crystal & system & functional & remark & quadrupole coupling C_Q of ⁷¹Ga [MHz] \\
\hline
amorphous InGaZnO4 of low density (4.75 g/cm³) & Ga atom (bonded to 4 O at 1.81 to 1.86 Å), defect-free, quenched sample 3 & LAK on r²SCAN geometries & such values missed their lab check; a learned potential made the glass & 11.6 \\